[SCAN] Pt2ZrO6 [P-31m, No. 162]: computed band gap E_g = 2.0 eV
[r2SCAN] Ag2Mg2Ba [I4/mmm, No. 139] (remark: without LO-TO splitting): top zone-centre optical mode = 227 1/cm
[PBEsol] NiAs-type magnesium telluride [P63/mmc, No. 194], (11-20) in-plane biaxial strain of +1.5%: ε(0) = 21 [measured: unstrained MgTe (β, wurtzite, P63mc): static permittivity 6.1]
[PBEsol+U+SOC] MoFr2OI5 [I4mm, No. 107] (remark: not the ground state): magnetic moment = 0.1 μ_B/atom
[PBEsol] W2NiCoSb4 [P-3m1, No. 164]: density of electronic states g(E) within roughly 0.2 eV on either side of the Fermi level = 0.468 states/eV per atom, Voigt–Reuss–Hill shear modulus = 74.89 GPa, modulus of elasticity (Hill average) = 193.2 GPa, C11 = 210.1 GPa, C12 = 103.8 GPa, C13 = 129.1 GPa
[PBEsol] Rb4SSe [P4/mmm, No. 123], (001) in-plane biaxial strain of +1%: volume = 40 Å³/atom
[PET-OMat-S (machine-learned potential)] zincblende gallium nitride [F-43m, No. 216], uniaxial ε_[111] = +3%, ε_⊥ = 0: E_strain = 11.18 meV/atom, uniaxial stress (tension positive) = 10.09 GPa
[PET-OMat-S (machine-learned potential)] In2Ga2PSbAsN [Pm]: compression modulus = 60 GPa
[PBEsol] Sr2AuO4 [I4/mmm] (remark: without LO-TO splitting): top zone-centre optical mode = 652 1/cm
[HSEsol] SrMg2Au [Cmcm] (remark: without LO-TO splitting): top zone-centre optical mode = 236 1/cm
[GFN1-xTB (tight binding)] Sn6Si3Ge [R3m]: volume = 29 Å³/atom
[r2SCAN+D3(BJ)-ATM] CaMg2H6 [P4/mmm], +2.4% biaxial strain in the (110) plane, other dimensions held (remark: without LO-TO splitting): top zone-centre optical mode = 1654 1/cm
[r2SCAN] Zn3HgSe2Te2 [P3m1, No. 156]: formation enthalpy = -0.5 eV/atom
[PBEsol] AuPtTi2 [P4/mmm, No. 123]: minimum optical phonon frequency ω_min at the Γ point (imaginary modes negative) = -33.60 1/cm
[HSE06] Ni5Mo [Cmmm, No. 65], at p = 4 GPa: density of electronic states g(E) within roughly 0.2 eV on either side of the Fermi level = 0.447 states/eV per atom
[r2SCAN] PbGe3C2 [P3m1], at 5 GPa (remark: doubtful): density of electronic states g(E) within roughly 0.2 eV on either side of the Fermi level = 0.110 states/eV per atom
[PET-OMat-S (machine-learned potential)] Sn3Cd3S4Se2 [P3m1, No. 156], constrained to the Pb3Sn3S4Se2 lattice (remark: doubtful: the cells may differ in a second way, such as a distortion that only some of them made, so their differences needn't come from the stated change): minimum optical phonon frequency ω_min at the Γ point (imaginary modes negative) = -44.10 1/cm
[r2SCAN+SOC] Ta2PtAl3 [R-3m]: formation enthalpy = -0.7 eV/atom
[PBEsol] Au2Ta [I4/mmm, No. 139] (remark: without LO-TO splitting): top zone-centre optical mode = 151 1/cm
[HSE06] AlSc2Y2N5 [R3m, No. 160]: minimum optical phonon frequency ω_min at the Γ point (imaginary modes negative) = 104.7 1/cm
[LDA] PdPtAuTa [I-4m2, No. 119]: density of electronic states g(E) within roughly 0.2 eV on either side of the Fermi level = 0.716 states/eV per atom, mean Fermi speed = 2.991 10⁵ m/s
[PBEsol] Ag2NiY3 [P4/mmm, No. 123] (remark: without LO-TO splitting): top zone-centre optical mode = 173 1/cm
[MS1] Li2CdSiTe4 [I-42m] (remark: doubtful): hole conductivity effective mass (directional harmonic mean) = 0.445 m_0
[vdW-DF-cx] CrB2 [R-3m]: density of electronic states g(E) within roughly 0.2 eV on either side of the Fermi level = 0.412 states/eV per atom
[HISS] GeC2Si5 [I-4, No. 82]: maximum zone-centre vibrational frequency of the computational cell = 751.6 1/cm, alloy formation enthalpy from the I-42m parent compounds Ge3Si5 and C3Si5 = 61.29 meV/atom
[HSEsol] TiSiTa2C4 [P2/m, No. 10]: computed band gap E_g = 0.0 eV
[WC] hexagonal diamond silicon [P63/mmc, No. 194], (10-10) in-plane biaxial strain of +3%: E_strain = 22.83 meV/atom, avg. in-plane stress (+ = tension) = 5.780 GPa
[M06-2X] CuAgBa2Te2F2 [P-4m2, No. 115], at p = 4 GPa: computed band gap E_g = 5.1 eV
[LDA] MgY3O [Pm-3m], on the lattice of MgLa3O: density of electronic states g(E) within roughly 0.2 eV on either side of the Fermi level = 0.681 states/eV per atom
[HSE06] Sn3As4 [P-43m, No. 215]: computed direct gap E_g,dir = 1.123 eV
[LDA] In3Al2As5 [R3m]: computed direct gap E_g,dir = 0.163 eV
[SevenNet-l3i5 (machine-learned potential)] Co2TaB2 [I4/mmm, No. 139] (remark: without LO-TO splitting): top zone-centre optical mode = 813 1/cm